DFT results

HgBeO2 (P2_1) was studied in r2SCAN+rVV10, where its density equals 8.53 g/cm³, its energy above competing phases equals 58 meV/atom and its cohesive energy equals 4.26 eV/atom.
Within r2SCAN+rVV10, CrTeI (I4_1md) is found to have a gain of a spin spiral over the lowest collinear order of 0.0 meV per magnetic atom, a twist of the spin spiral of 0 ° per nm, an angle from collinear of the spiral's nearest spins that turn of 0.00 ° and a share of a twist's cost that competing couplings take away of 55 %.